{"compound": "Al₇Co₃Ni₂Pt₂", "space_group": "P2/m", "system": "+4.5% shear strain between [010] and [100]", "method": "PBEsol+SOC", "calculated VBM–CBM gap [eV]": 0.00}
{"compound": "C8H10P2", "space_group": "P21/c", "method": "HSE06+D3(BJ)", "calculated VBM–CBM gap [eV]": 4.55}
{"compound": "Fr₃Lu₂S₆Y", "space_group": "C2/m", "system": "at 2 GPa", "method": "DD-r²SCANH", "calculated VBM–CBM gap [eV]": 3.58}
{"compound": "SnMoS4", "system": "sheet, +3.2% biaxial strain in its plane", "method": "HSE12s", "calculated VBM–CBM gap [eV]": 0.34}
{"compound": "Mg₂O₅Sc₂", "space_group": "P6₃/mmc", "system": "-4.5% uniaxial strain along [1-100]", "method": "HSE", "calculated VBM–CBM gap [eV]": 4.47}
{"compound": "C₄NV₅", "space_group": "R3̄m", "system": "on the lattice of Nb5C4N", "method": "PBEsol+DMFT", "calculated VBM–CBM gap [eV]": 0.00}
{"compound": "CIn₂NSc₆", "space_group": "P4/mmm", "method": "r²SCAN", "calculated VBM–CBM gap [eV]": 0.00}
{"compound": "Nb₂Re₂S₇Te", "space_group": "Pm", "system": "+1% uniaxial strain along [010]", "method": "HLE17", "calculated VBM–CBM gap [eV]": 0.28}
{"compound": "Hf₄S₈Te₂Zr", "space_group": "P3m1", "method": "HSE", "calculated VBM–CBM gap [eV]": 0.00}
{"compound": "Al₇As₆InP₂", "space_group": "Pm", "method": "r²SCAN", "calculated VBM–CBM gap [eV]": 1.75}
{"compound": "GeIn₂S", "space_group": "Pmn2₁", "system": "at 6 GPa", "method": "sX-LDA", "calculated VBM–CBM gap [eV]": 0.00}
{"compound": "GaInPAs", "space_group": "Pmm2", "method": "QSGW", "calculated VBM–CBM gap [eV]": 1.47}